Computed values

1. initially clean monoclinic HfO₂(-111) with 6.9 × 10¹⁴ O atoms per cm² replaced, each by 2 Br atoms, A = 1.31 nm² per surface cell: HSE06//r²SCAN+rVV10 (remark: a rebuilt layer, which a real surface needn't reach) slab VBM vs. vacuum -8.01 eV, vacuum-aligned CBM energy of the slab -4.22 eV
2. amorphous 2:1:2 indium-gallium-zinc oxide, In atom (with a share of the trapped electrons; neighbours O at 2.13, 2.21, 2.24, 2.26 and 2.33 Å; nearest metal In at 2.81 Å; 2.71 Å from the defect) at interstitial H (charge -1; as a hydroxyl; nearest metals Ga at 2.3 Å, In at 2.4 Å, Zn at 2.7 Å, In at 2.7 Å and Zn at 2.8 Å): LAK ΔSCF on r²SCAN geometries (remark: not checked against measurements; a learned potential made the glass; it may ionize in a larger cell; metals trap two of the electrons, and in HSE06 such forms are almost never as stable as charge +1; without the cell's charged background, about 0.2 eV higher per unit of positive charge) In 3d XPS binding energy shift vs. the mean over In atoms in the defect-free film -0.33 eV